Simulation summary

Within GGA-PBEsol, BaPdTe (I41md) (remark: doubtful) is found to have a hole mass (harmonic mean over directions) of 0.438 m_e. IrNiScY (110) (F-43m) (9.2 Å thick) was studied in r2SCAN meta-GGA, where its surface energy equals 1.3 J/m2. Within PBEsol+DMFT, AlMn2O6 (10-10) (P-31m) (16.3 Å thick) is found to have a largest lasting moment of a d shell in the paramagnet of 2.841 μB and a largest instantaneous moment of a d shell of 3.072 μB. Hf2PtS3Se3 (Cm) was studied in DFT-LDA (remark: doubtful), where its hole mass (harmonic mean over directions) equals 0.401 m_e.